DFT results

Formula & Space group & Functional & Calculated smallest direct gap [eV] \\
\hline
In2Al5P7 & I-4m2 & hybrid DFT (HSE06) & 2.128 \\